First-principles data

formula & case & theory & remark & result \\
\hline
the reaction NH3* + I* → NH2* + HI* on Si-terminated HfSi(210) (axes b < c < a) & - & harmonic transition-state theory on RPBE//rev-vdW-DF2 & - & log10 of the backward rate constant in s⁻¹ (300 °C, per site at unit coverages) 13.1 \\
Si2H6* dissociation to 2 SiH3* on Mo(110) pre-covered with 7.1 F atoms/nm² & A = 1.12 nm² & harmonic transition-state theory on rev-vdW-DF2 & this method missed its lab check on clean surfaces' barriers; the layer rearranges into a higher form than its reference, and a lower one may exist; an adsorbed state may be short-lived; no saddle, and the path may rise further & log10 of the backward rate constant in s⁻¹ (300 °C, per site at unit coverages) 12.1 \\
Pt(CH3)2(CO)2 + O → Pt(CH2)(CH3)(CO)2 + OH reaction with all species adsorbed on Pt(111) & - & harmonic transition-state theory on RPBE//rev-vdW-DF2 & a bond is so stretched that an adsorbate may be little more than its pieces; a ligand is bound by another atom than usual & log10 of the backward rate constant in s⁻¹ (300 °C, per site at unit coverages) -2.2 \\
Cl loss from adsorbed NiCl2 to give NiCl* and Cl* on the Al/Ni termination of NiAl(110) after preadsorption of 12.8 H atoms nm⁻² & A = 0.94 nm² & harmonic transition-state theory on RPBE//rev-vdW-DF2 & the barrier may be too high, as the path starts above the reactants' lowest state; the saddle has no imaginary mode on a rigid slab; the layer rearranges into a higher form than its reference, and a lower one may exist & log10 of the backward rate constant in s⁻¹ (300 °C, per site at unit coverages) 8.0; log10 of the reaction probability per collision from the gas (300 °C, if the layer doesn't block it) 0.0 \\